Simulation summary

Calculations on AlC2V3 (P6_3/mmc) with r²SCAN yield a ρ of 5.19 g/cm^3, an energy relative to the most stable decomposition products of 4 meV atom⁻¹, an E_coh per atom of 6.08 eV atom⁻¹ and a density of states at the Fermi energy of 0.49 per eV per atom.
With r²SCAN, we obtain for a neutral vacancy on the N sublattice in Ba2CeN6Ti2Y (P2_1) (nitrogen chemical potential at its upper limit) an E_form of 4.15 eV.
Calculations on Ca on the La site in La3S6SeTa (P6_3) with the study of a defect (r2SCAN, along one configuration coordinate) yield a RT width of the acceptor PL band of 0.38 eV and a HR factor of the defect of 21.4.
With HSE, we obtain for hafnium titanate (HfTiO4) (P2_12_12) a V/N of 11.2 A^3/atom.
With r²SCAN, we obtain for CTi3Zn (Pm-3m) a bulk modulus of 160 GPa.
Calculations on InMo3Te3 (P6_3/m) with r2SCAN+rVV10 yield a net spin moment of 0.00 μB per atom.
With r²SCAN, we obtain for the (130) surface of HfTa2Co2CuInSn2 (Imm2) (no spin) a surface formation energy of 2.16 J/m2.
With r²SCAN, we obtain for Li4S5Zn3(100) surface (I-4m2) a surface formation energy of 0.53 J/m2.
Calculations on Y2Zr7N10 (P-1) with r²SCAN yield a calculated band gap E_g of 0.00 eV.
Calculations on Bi3GeMoO12V (Fdd2) with r²SCAN yield a ρ of 6.44 g/cm^3 and an E_coh per atom of 4.91 eV atom⁻¹.
Calculations on O49W16 (P1) with r²SCAN yield a net spin moment of 0.00 μB per atom.
With r²SCAN, we obtain for PdRe3Ta4(312) surface (P4/mmm) a WF of 4.12 eV.
Calculations on Hf7N8 (R-3m) with r2SCAN+rVV10 yield a ρ of 12.81 g/cm^3, an energy relative to the most stable decomposition products of 83 meV atom⁻¹, an E_coh per atom of 7.58 eV atom⁻¹ and a density of states at the Fermi energy of 0.08 per eV per atom.
With r²SCAN, we obtain for AlCuPt3(001) surface (Cmcm) a WF of 5.12 eV.
With r²SCAN, we obtain for Ir3WY2 (R-3m) a shear modulus of 88 GPa and a modulus of elasticity in tension of 231 GPa.
Calculations on CaSnTe2 (P4/mmm) with r2SCAN+rVV10 yield a ρ of 5.35 g/cm^3, an energy relative to the most stable decomposition products of 10 meV atom⁻¹ and an E_coh per atom of 3.75 eV atom⁻¹.
Calculations on H2LiP3 (Pna2_1) with r²SCAN yield a net spin moment of 0.00 μB per atom.
Calculations on CuZr2N2S2 (P2/m) (no spin) with r²SCAN yield a formation energy of -1.39 eV atom⁻¹.
Calculations on scheelite-type potassium perrhenate with HSE yield a calculated direct gap E_g^dir of 5.67 eV.
With r²SCAN, we obtain for Ca2Cu2Si(114) surface (I4/mmm) a WF of 2.78 eV.
Calculations on Cd8Cu16GeS24Si8Te7(110) surface (Cm) with r²SCAN yield a surface formation energy of 0.44 J/m2.
With r2SCAN+rVV10, we obtain for AgKLiS4Sb(001) surface (P-42_1m) a surface formation energy of 0.34 J/m2.
Calculations on Zr2ON2 (Pbca) with r²SCAN yield a formation energy of -2.41 eV atom⁻¹.
Calculations on Sr2BiGaS5 (Pnma) with r2SCAN+rVV10 yield a V/N of 24.7 A^3/atom.